Al3InP4 in P-4m2, tetragonal, Sn-on-In substitution (SnIn), 1-in-4 replacement by PBEsol -> energy of substitution 1.2 eV
ReMo2NbTe8 in Pmm2, orthorhombic, As-on-Te substitution (AsTe) (site 4 of 4), 1-in-32 replacement by rVV10 -> energy of substitution 0.6 eV
SnPb3Se2Te2 in P4mm, tetragonal, Ag-on-Sn substitution (AgSn), 1-in-4 replacement by HSE06 (remark: doubtful: it includes the strain energy of another functional's geometry) -> energy of substitution 0.5 eV
padmaite (BiPdSe), Pt-on-Pd substitution (PtPd), 1-in-8 replacement by BEEF-vdW (remark: doubtful: it includes the strain energy of another functional's geometry) -> energy of substitution 0.0 eV